crystal  symmetry  functional  net magnetic moment [μB per atom]
Bi$_2$MnP$_2$Ru  Pm, no. 6  PBEsol+SOC  0.5